Calculated properties

Compound  Space group  Theory  Result
CeTe6Tl3Y2  C2/m, monoclinic  HSE06 hybrid DFT  calculated energy gap 1.12 eV
Ir2Sb2ScTa  Pmn2_1, orthorhombic  r2SCAN meta-GGA  slope of E_g versus pressure -3.1 meV/GPa; calculated volumetric deformation potential of the energy gap 0.50 eV; calculated rate of change of the minimum vertical gap with the natural logarithm of volume -0.05 eV; B 162 GPa